{"formula": "Si–N bond cleavage in the silicon nitride cluster model SiF₃-N(SiH₃)₂ by HF with acetic acid in aqueous solution", "case": "3 more waters included explicitly, 1 mol dm⁻³ etchant with its components already associated, proceeds associatively", "xc": "ωB97M-V/SMD//B3LYP-D4", "remark": "this method missed its lab check; another of the molecules may react from a side branch more easily; ωB97M-V's Si-N barriers are far below those from measured etch rates", "gas-phase electronic component of the free-energy barrier at 25 °C [kJ/mol]": 16.6, "implicit solvation term in ΔG‡ (25 °C) [kJ/mol]": 29.5, "ZPE correction to the activation free energy at 25 °C [kJ/mol]": -13.4, "ΔH‡_thermal (25 °C, excl. ZPE) [kJ/mol]": 1.2, "contribution of the entropy of activation to ΔG‡ at 25 °C (−TΔS‡) [kJ/mol]": -3.4}
{"formula": "a shorted capacitor of polar (Pca21) HfO2 (111) between Ru(0001) electrodes", "case": "6 cation planes thick, hcp Ru strained to fit the film, abrupt single-domain model, polarization counted from cubic fluorite, with 1 O added for each outermost cation at its top interface, polarized away from the top interface", "xc": "PBEsol on r2SCAN+rVV10 geometries", "remark": "not checked against measurements", "top-interface CBO shift from the stoichiometric-interface value [eV]": 0.75}
{"formula": "chlorine-terminated monoclinic HfO₂(1̄11) (2.3 terminal Cl/nm², 6.9 bridging Cl/nm²)", "case": "C atom (bonded to H and 2 O) of intact adsorbed HCOOH, at a coverage of 0.76/nm²", "xc": "PBEsol ΔSCF on r2SCAN+rVV10 geometries", "remark": "its lab check passed, but had no case like this; less sure, as electrons probably drifted into a level that the hole pulls down", "EB(C 1s) (adsorbate-free surface E_vac = 0, calibrated to one experimental line) [eV]": 295.07}
{"formula": "amorphous ternary oxide containing gallium and zinc in a mole ratio of 2 to 1", "case": "Ga atom (bonded to 4 O; 3.57 Å from the defect) at interstitial H (charge -1; as H on metal; nearest metals Ga at 1.6 Å, Ga at 3.3 Å, Ga at 3.4 Å, Ga at 3.5 Å and Ga at 3.5 Å)", "xc": "r2SCAN", "remark": "not checked against measurements; a learned potential made the glass; usually not the lowest form at this charge; without the cell's charged background, about 0.2 eV higher per unit of positive charge; with the core hole its sign may differ", "initial-state gallium 1s core-electron binding energy minus its mean value in the film without defects [eV]": 0.00, "defect-induced initial-state shift in the Ga 1s binding energy of the same atom [eV]": -0.25}
{"formula": "amorphous In-Ga-Zn oxide (In:Ga:Zn = 5:1:3)", "case": "O atom (bonded to 3 In and 1 Zn; 3.24 Å from the defect) at an O vacancy (charge +2; the missing O was bonded to 2 In and 2 Zn; nearest metals Zn at 2.4 Å, In at 2.6 Å, Zn at 2.6 Å, In at 2.7 Å and In at 3.3 Å)", "xc": "r2SCAN", "remark": "such values missed their lab check; a learned potential made the glass; includes a lasting rearrangement of the glass", "¹⁷O NMR quadrupolar coupling parameter C_Q [MHz]": 1.61, "asymmetry parameter η of the electric field gradient tensor": 0.88}
{"formula": "amorphous indium gallium zinc oxide with an atomic ratio of In:Ga:Zn = 1:3:6", "case": "Zn atom (bonded to 4 O; 3.02 Å from the defect) at an O vacancy holding two H (charge 0; as two H on metals; the missing O was bonded to 2 Ga and 1 Zn; nearest metals Ga at 1.8 Å, Ga at 1.9 Å, Zn at 2.5 Å, Ga at 2.6 Å and Zn at 3.2 Å)", "xc": "HSE06 on r2SCAN geometries", "remark": "such values missed their lab check; a learned potential made the glass", "⁶⁷Zn quadrupole coupling constant (C_Q) [MHz]": -27.9}
{"formula": "4H-silicon carbide", "sg": "P6₃mc", "case": "Ga incorporated on the C sublattice, 4H polytype, C(h) site, neutral charge state, 1 unpaired electron, defect concentration 1×10²⁰ cm⁻³", "xc": "r2SCAN + T-matrix and Boltzmann transport", "remark": "this method missed its lab check; leaves out scattering by the defect's spin or reorientation; rough, as its electronic state depends on the k-points", "average inverse relaxation time for phonon-defect scattering at 2 THz (mass term only) [ns⁻¹]": 0.34, "average inverse relaxation time for phonon-defect scattering at 3 THz (mass term only) [ns⁻¹]": 2.1, "average inverse relaxation time for phonon-defect scattering at 4 THz (mass term only) [ns⁻¹]": 9.7, "average inverse relaxation time for phonon-defect scattering at 6 THz (mass term only) [ns⁻¹]": 150, "average inverse relaxation time for phonon-defect scattering at 8 THz (mass term only) [ns⁻¹]": 120, "average inverse relaxation time for phonon-defect scattering at 12 THz (mass term only) [ns⁻¹]": 60}
{"formula": "vanadium aluminum carbide (V₂AlC)", "sg": "P6₃/mmc", "case": "Ge diffusing by the vacancy mechanism, substituting for Al, as a complex with a vacant Al site", "xc": "optB86b-vdW on r2SCAN geometries", "remark": "the same calculation in r2SCAN missed its lab check", "Ea for diffusion at constant cv [eV]": 0.56}